Ir<sub>Al</sub> in sapphire (Al<sub>2</sub>O<sub>3</sub>) (ground-state configuration in each charge state) was studied in DFT-HSE06 (remark: not checked against measurements), where its transition level above valence band (+2/+1) equals 1.10 eV, its pressure coefficient of the transition level's height above the valence band (+2/+1) equals -8 meV/GPa and its pressure coefficient of the transition level's depth below the conduction band (+2/+1) equals 60 meV/GPa. an O vacancy with added NH near the interface of amorphous Al2O3 on amorphous InGaZnO4 (2.0 Å into the amorphous Al2O3 from interface 1) was studied in TASK (remark: one site in one model; shallow levels aren't counted; includes a wider rearrangement of the stack; a charge that is stable in HSE06 wasn't tried in r2SCAN), where its stable charge with the Fermi level at the VBM of amorphous InGaZnO4 equals 3 e and its stable charge with the Fermi level at the CBM of amorphous InGaZnO4 equals 0.00 e. Ru substituting for Al at the (110) antiphase boundary in NiAl (Pm-3m, No. 221) (R = 1/2[1-11], after in-plane sliding away from the ideal structure) was studied in DFT-r2SCAN (remark: not checked against measurements; the reference site may not be converged), where its segregation energy (on the site nearest the fault plane, negative if bound) equals -0.448 eV. rutile TiO<sub>2</sub> with 2 Nd_Ti and 1 V_O per 16-f.u. cell (most stable configuration found, cell and ions fully relaxed, P1 symmetry, ideal rutile axes (a ≤ b)) was studied in PBEsol on r2SCAN+rVV10 geometries (remark: not checked against measurements; the rutile cell is partly reconstructed; the rutile cell can't hold a distortion that may lower it), where its mean Born effective charge of O along a equals -2.73 e, its mean Born effective charge of O along b equals -2.78 e and its mean Born effective charge of O along c equals -3.25 e. the gas-phase dissociative ionization e⁻ + SnMe2Br → SnMeBr + CH3⁺ + 2 e⁻ was studied in r2SCAN-D4//ωB97X-D3(BJ) (remark: not checked against measurements), where its thermochemical threshold energy at 0 K equals 11.47 eV. ZrBr (R-3m, No. 166) (relaxed using the r2SCAN functional) was studied in DFT-PBEsol (remark: without dispersion, so weakly bound layers or chains may lie too far apart; its Fermi surface is small, so slight doping could change this greatly; it has a gap, or nearly one, in some functional, so may be no metal), where its mean Fermi velocity equals 1.77 ×10⁵ m/s. interstitial O in a metal/insulator/metal stack of amorphous HfO<sub>2</sub> between W(110) electrodes, with 6.2 more O per nm² (N = 8.8×10¹³ cm⁻², 1.3 Å from the electrode's outermost plane at interface 1) was studied in DFT-HSE06 (remark: one site in one model), where its number of Bader electrons that the electrode gains from the defect equals -1.02 and its Bader charge of the O atom equals -1.17 e. Within ωB97X-D3(BJ), the gas-phase protonolysis TS for MoO<sub>2</sub>Cl<sub>2</sub> + CH<sub>3</sub>OH → MoO<sub>2</sub>(CH<sub>3</sub>O)Cl + HCl (singlet pathway) is found to have a Mo-Cl distance (breaking bond) of 2.76 Å, a Mo-Cl Mayer bond order (breaking bond) of 0.44, a H-O distance (breaking bond) of 1.30 Å, a H-O Mayer bond order (breaking bond) of 0.30, a Mo-O distance (forming bond) of 1.98 Å and a Mo-O Mayer bond order (forming bond) of 0.63. Within optB88-vdW//r2SCAN+rVV10, the reaction O-H* + HfCp(NMe2)3 → O-Hf(C5H5)(NMe2)2* + HNMe2 (HfCp(NMe2)3 = (cyclopentadienyl)tris(dimethylamido)hafnium) at a full inhibitor layer of methanesulfonic acid (bound by MeSO3H + OH* → CH3SO3* + H2O; 4.2 per nm²) on amorphous HfO<sub>2</sub> with 6.7 OH/nm² (A = 1.19 nm² per cell) (remark: not checked against measurements; a product has no bond to the surface, and might desorb; a surface atom is drawn up, over an unknown barrier; one patch of a glass that a learned potential made) is found to have a reaction energy (from the separated reactants to the adsorbed products) of 0.16 eV and a reaction energy (from the separated reactants to the separated products) of 0.14 eV. water attack facilitated by H<sub>2</sub>SO<sub>4</sub>(aq) on the SiN_x model cluster Si(NH<sub>2</sub>)<sub>2</sub>(OH)-NHSiH<sub>3</sub> with rupture of the Si–N bond (3 extra explicit H2O, [preassociated etchant] = 1 M, associative mechanism) was studied in r2SCAN-D4/SMD//B3LYP-D4 (remark: this method missed its lab check; in ωB97M-V/SMD it lies below a neighboring minimum, so is no barrier from that side), where its Gibbs energy of the second transition state relative to the separated reactants (H transfer, 25 °C) equals -70.1 kJ/mol and its Gibbs energy of the fourth transition state relative to the separated reactants (H transfer, 25 °C) equals -68.7 kJ/mol. Within LAK on r2SCAN geometries, an O atom (bonded to 2 In and 3 Zn; to 1 In and 3 Zn without the defect; 2.94 Å from the defect) at an O vacancy (charge 0; the missing O was bonded to 3 In; nearest metals In at 1.8 Å, In at 1.9 Å, In at 2.3 Å, Zn at 3.1 Å and Zn at 3.2 Å) in amorphous In-Zn mixed oxide with a molar In-to-Zn ratio of 1:5 (remark: such values missed their lab check; a learned potential made the glass) is found to have a quadrupole coupling C_Q of ¹⁷O of 2.07 MHz. Within scalar-relativistic CCSD(T), the isolated neutral N–Ti diatomic system (energies in the center-of-mass system, classical scattering by the repulsive branch of the lowest state identified) (remark: not checked against measurements) is found to have a momentum-transfer cross section (at 100 eV) of 1.94 Å², a momentum-transfer cross section (at 300 eV) of 1.16 Å², a momentum-transfer cross section (at 1000 eV) of 0.527 Å² and a momentum-transfer cross section (at 3000 eV) of 0.211 Å². Within optB88-vdW//rev-vdW-DF2, CH<sub>3</sub>C(CH<sub>2</sub>)CH<sub>3</sub>* + O* → CH<sub>3</sub>C(CH<sub>2</sub>)CH<sub>2</sub>* + OH* on Mo(111) (remark: the same calculation in rev-vdW-DF2 missed its lab check) is found to have an activation barrier from the separately adsorbed reactants of 0.78 eV. Within scalar-relativistic Hartree-Fock, an isolated pair of neutral Li and Cl atoms (lowest electronic state found, relative to the separate atoms) (remark: not checked against measurements) is found to have an interaction energy (0.6 Å apart) of 99.29 eV, an interaction energy (0.7 Å apart) of 63.40 eV, an interaction energy (0.8 Å apart) of 43.60 eV, an interaction energy (0.9 Å apart) of 30.98 eV, an interaction energy (1 Å apart) of 21.31 eV and an interaction energy (1.1 Å apart) of 13.70 eV. Within RPBE on rescaled PBEsol geometries, an isolated 1.76 nm thick (100) slab of Pt (Fm-3m, No. 225) (9-layer slab) (remark: this method missed its lab check on elements' work functions) is found to have a work function of 5.50 eV. one iridium atom on an unsupported 1H-MoSe<sub>2</sub> monolayer with a pair of selenium vacancies stacked directly above one another in the two faces was studied in RPBE on r2SCAN+rVV10 geometries (remark: not checked against measurements; leaving the opening costs more), where its barrier to pass through the sheet from where it lands equals 0.74 eV. The band of the O-H stretch of hydrogen-bonded OH2 bonded to Al (the 5th highest in wavenumber of 6 such; one mode per cell) on AlN(0001), with OH on three in four of the top Al atoms and H2O on the rest (1.0 nm² cell) was studied in DFT-PBEsol (remark: not checked against measurements; the slab has an unscreened polarization field), where its infrared intensity (per cell, field normal to the surface) equals 2.4 km/mol. Within ωB97X-D3(BJ), gaseous Si2H6⁻ (doublet, anion of: disilane) (remark: the ion is at best metastable) is found to have a highest Hirshfeld spin population on one lone H on the central Si of 0.11 and a Hirshfeld spin population on the silyl ligand of 0.50. An O atom (bonded to 3 Al at 1.80 to 1.89 Å; 2.6 Å from the defect's centre; 1.2 Å into the amorphous Al2O3 from the interface at the N face (000-1) of Al0.25Ga0.75N) at an O vacancy (charge +2; 2.9 Å into the amorphous Al2O3 from the interface at the N face (000-1) of Al0.25Ga0.75N) in a stack of Al<sub>2</sub>O<sub>3</sub>/Al<sub>0.25</sub>Ga<sub>0.75</sub>N(0001) was studied in PBEsol ΔSCF on HSE06 geometries (remark: atoms' shifts narrowly missed their lab check; one small model of the interface; the glass has partly ordered; includes a wider rearrangement of the stack; atoms move off their sites), where its core-level O 1s binding-energy shift (relative to the mean line inside the amorphous Al2O3 without the defect) equals 1.50 eV, its initial-state part of the O 1s shift (relative to the mean line inside the amorphous Al2O3 without the defect) equals 1.68 eV and its final-state (screening) part of the O 1s shift (relative to the mean line inside the amorphous Al2O3 without the defect) equals -0.18 eV. a Ga dangling bond (back-bonds to two As and one O) near Al<sub>2</sub>O<sub>3</sub> on In<sub>0.5</sub>Ga<sub>0.5</sub>As(001) with a cation-terminated surface (0.5 Å into the In0.5Ga0.5As from interface 2, the lower cation-terminated (001) face of In0.5Ga0.5As against Al2O3, total charge +1, reaction: Ga-H → bare Ga + H in a nearby bond) was studied in DFT-HSE06 (remark: one path at one site in one model; the bonds that change differ from those named; an end point may not be fully relaxed; not checked against measurements), where its energy of the transition state relative to the neutral passivated site alone and a hole at the valence edge of In0.5Ga0.5As equals 1.05 eV. WGe<sub>2</sub> (Pnma, No. 62) (r2SCAN-optimized geometry with lattice parameters b < a < c) was studied in LAK + Boltzmann transport with a constant mean free path (remark: not checked against measurements), where its transverse orbital magnetoresistance Δρ/ρ (averaged over three axes, with field times mean free path at 100 T nm) equals 2.8 %, its transverse orbital magnetoresistance Δρ/ρ (averaged over three axes, with field times mean free path at 1000 T nm) equals 90 %, its longitudinal orbital magnetoresistance Δρ/ρ (averaged over three axes, with field times mean free path at 100 T nm) equals 1.0 % and its longitudinal orbital magnetoresistance Δρ/ρ (averaged over three axes, with field times mean free path at 1000 T nm) equals 14 %. Within rev-vdW-DF2, one oxygen atom incorporated on the tantalum sublattice of TaSi<sub>2</sub> at 3.3 Å below the silicon-terminated (10-12) face (off-site relaxation of O) is found to have a height of O above the clean surface's top atoms of -2.25 Å, a displacement of O from the lattice site of 1.41 Å, a distance from O to the nearest Si of 1.78 Å, a Bader charge of O of -1.68 e and a largest displacement of a host atom of 0.35 Å. gaseous IrO4⁻ (triplet, anion of: iridium tetroxide) was studied in PBE0-D3(BJ)//ωB97X-D3(BJ) (remark: the singlet is spin-contaminated, so the true gap is probably about twice this), where its electronic energy of the singlet relative to the triplet equals 0.20 eV. Within r2SCAN+rVV10, CoCp(CO)2 adsorbed on bare TiN(100) (coverage 0.86 per nm², intact) (remark: partly dissociated, with a bond stretched by over 18%) is found to have a deformation energy of the surface of 0.87 eV, a deformation energy of the adsorbate of 3.97 eV, an interaction energy of the deformed adsorbate and surface of -6.64 eV and a nonlocal dispersion term of the adsorption energy of -0.72 eV.